DFT results

I_Se (site 2 of 3) in Ga8Te4Se3S (space group P1) (1 out of 6) was studied in rVV10 (remark: doubtful), where its energy of substitution equals 0.6 eV.
Within PBEsol, Cu_Fe (site 1 of 4) in Fe8Ti3Sc (space group R3m) (1 out of 24) (remark: doubtful) is found to have an energy of substitution of 0.6 eV.
Ag_Mg in GaMgBa (space group P4/nmm) (1 out of 8) was studied in GAM, where its energy of substitution equals 0.2 eV.
Within r2SCAN, Te_Ca in fluorite CaF2 (1 out of 8) is found to have an energy of substitution of 10.3 eV.
Within PET-OMAD-S (machine-learned potential), C_S (site 2 of 2) in Y6SbP2S3 (space group P-1) (1 out of 9) is found to have an energy of substitution of 3.9 eV.
Zn_In (11-fold site) in In3Cu2 (space group P-3m1) (1 out of 18) was studied in HSE06 (remark: doubtful: it includes the strain energy of another functional's geometry), where its energy of substitution equals -0.1 eV.
As_S in CoNa2S2 (space group Ibam) (1 out of 12) was studied in PET-OMat-S (machine-learned potential), where its energy of substitution equals 1.3 eV.
Au_Pb (site 4 of 4) in Pb7S5Se2 (space group C2/m) (1 out of 21) was studied in vdW-DF-cx (remark: doubtful: it includes the strain energy of another functional's geometry), where its energy of substitution equals 2.3 eV.
Within r2SCAN+SOC, Te substituting for S (site 1 of 2) in Zn3S2Se (space group P63mc) (1 in 16) (remark: doubtful: it includes the strain energy of another functional's geometry) is found to have an energy of substitution of 1.3 eV.
Within HSE06, Lu_Y in Al2Cu3Y (space group Cmcm) (1 out of 4) is found to have an energy of substitution of 0.3 eV.
Within LDA, Ba_Nb in anti-NiAs-type NbN (1 out of 24) (remark: doubtful: it includes the strain energy of another functional's geometry) is found to have an energy of substitution of 5.2 eV.
Within MACE-MPA-0 (machine-learned potential), Pd substituting for Cu in Zr2CuP (space group Amm2) (1 in 7) is found to have an energy of substitution of -0.5 eV.